DFT results

Si-OH/Ge-H-terminated Si0.5Ge0.5(100), every dimer having OH on its Si and H on its Ge, on alternate sides of the row, reaction O-H* + MoOCl4 → O-MoOCl3* + HCl, surface cell area 1.22 nm², p = 10 Pa | transition-state theory on rev-vdW-DF2//r2SCAN+rVV10 (remark: this method missed its lab check on sticking probabilities; an electron probably moves on adsorption; one random arrangement of the alloy) | log10 of the net turnover frequency in s⁻¹ at 150 °C, neglecting competing reactions 3.3 | log10 of the net turnover frequency in s⁻¹ at 250 °C, neglecting competing reactions 4.1 | log10 of the net turnover frequency in s⁻¹ at 350 °C, neglecting competing reactions 4.1 | log10 of the net turnover frequency in s⁻¹ at 450 °C, neglecting competing reactions 4.0
amorphous Si3N4 film surface with NH2 and NH site densities of 4.3 and 4.3 nm⁻², respectively, reaction N-H* + HfCl4 → N-HfCl3* + HCl at a full inhibitor layer of (3-aminopropyl)triethoxysilane (bound by APTES → SiC9H22NO3* + H*; 1.7 per nm²), surface cell area 1.16 nm², p = 10 Pa | transition-state theory on ωB97M-V//r2SCAN+rVV10 (remark: not checked against measurements; its edge-sharing tetrahedra may be unusually reactive; one patch of a glass that a learned potential made; other bonds change too; the reference layer relaxed to a lower form; the slab has a lower form; with estimated vibrations) | log10 of the reverse rate constant in s⁻¹ at 250 °C 9.8 | Ea,des of the gaseous product at 250 °C (Arrhenius) 0.69 eV | decadic logarithm of the rate constant for release of the gaseous product from the surface in s⁻¹ at 250 °C 9.1
bare cubic TaN(100), distorted, pentakis(dimethylamido)tantalum adsorbed, surface cell area 1.54 nm², p = 10 Pa | transition-state theory on r2SCAN+rVV10 (remark: not checked against measurements; the adsorbed molecule has a nearly broken bond; the ideal slab's distortion is peculiar to this cell) | log10 θeq of the intact molecule at 250 °C, neglecting reactions 0.0
Si(110), with one H on each top Si atom, reaction Ru(tmm)(CO)3 → Ru(tmm)(CO)2* + CO (Ru(tmm)(CO)3 = tricarbonyl(trimethylenemethane)ruthenium), 1.25 nm² cell, gas at 10 Pa | transition-state theory on optB88-vdW//r2SCAN+rVV10 (remark: r2SCAN+rVV10 missed its lab check on sticking probabilities) | log10 of the net turnover frequency in s⁻¹ at 150 °C, neglecting competing reactions -14.6 | log10 of the net turnover frequency in s⁻¹ at 250 °C, neglecting competing reactions -11.8 | log10 of the net turnover frequency in s⁻¹ at 350 °C, neglecting competing reactions -9.8 | log10 of the net turnover frequency in s⁻¹ at 450 °C, neglecting competing reactions -8.4
bare W-terminated (0001) surface of WC, reaction MoO2Cl2 → MoO2Cl* + Cl* at a full inhibitor layer of aniline (bound by aniline → C6H6N* + ½ H2; 3.4 per nm²), less one molecule per cell,, surface cell area 0.88 nm², p = 10 Pa | transition-state theory on rev-vdW-DF2//r2SCAN+rVV10 (remark: not checked against measurements; an upper limit; the layer has a lower form; with estimated vibrations) | log10 of the reaction probability per impingement at T = 400 °C 0.0
methylated amorphous SiO2 (a model of SiOCH), with 2.8 Si-CH3 and 1.4 OH per nm², carrying the product of O-H* + Ru(dmpd)2 → O-Ru(dmpd)* + Hdmpd, reaction Ru(dmpd)* + H2 → RuH* + Hdmpd, surface cell area 1.45 nm², p = 10 Pa | transition-state theory on optB88-vdW//r2SCAN+rVV10 (remark: not checked against measurements; a spin crossing wasn't calculated; one patch of a glass that a learned potential made; the precursor's own reaction is doubtful; the product can fall back, so it assumes a further step that takes 1 s; the slab may have a lower form) | log10 of the net turnover frequency in s⁻¹ at 150 °C, neglecting competing reactions -8.3 | log10 of the net turnover frequency in s⁻¹ at 250 °C, neglecting competing reactions -8.8 | log10 of the net turnover frequency in s⁻¹ at 350 °C, neglecting competing reactions -9.2 | log10 of the net turnover frequency in s⁻¹ at 450 °C, neglecting competing reactions -9.5
amorphous HfO2 surface with an OH density of 6.7 nm⁻², reaction [C5H13O2Si]* + MoCl5 → Cl* + [C5H13O2Si]MoCl4* at a full inhibitor layer of trimethoxy(propyl)silane (bound by Si(nPr)(OMe)3 + H* → SiC5H13O2* + CH4O; 2.5 per nm²), surface cell area 1.19 nm², p = 10 Pa | transition-state theory on r2SCAN+rVV10 (remark: not checked against measurements; an unconfirmed saddle; its electronic state is in doubt; one patch of a glass that a learned potential made; the product can fall back, so it assumes a further step that takes 1 s; with estimated vibrations) | log10 of the net turnover frequency in s⁻¹ at 250 °C, neglecting competing reactions -17.8 | log10 of the net turnover frequency in s⁻¹ at 400 °C, neglecting competing reactions -16.9 | log10 of the net turnover frequency in s⁻¹ at 550 °C, neglecting competing reactions -16.3
Mo(110) surface covered by half a monolayer of oxygen on triply coordinated sites in a (2×1) pattern, reaction Hf(NMe2)4 → C8H23HfN4* + H* (by C-H scission, on the surface's metal atoms; Hf(NMe2)4 = tetrakis(dimethylamido)hafnium) at a full inhibitor layer of aniline (bound by aniline → C6H6N* + ½ H2; 3.9 per nm²), surface cell area 1.82 nm², p = 10 Pa | transition-state theory on r2SCAN+rVV10 (remark: not checked against measurements; the inhibitors move aside, over an unknown barrier; with estimated vibrations) | Ea(from adsorbed state, 250 °C) in the Arrhenius rate law 1.50 eV | log10 A (s⁻¹), reaction from the adsorbed state, 250 °C 7.8 | log10 of the rate constant from the adsorbed state in s⁻¹ at 250 °C -6.6 | log10 of the reaction probability per impingement at T = 250 °C -19.0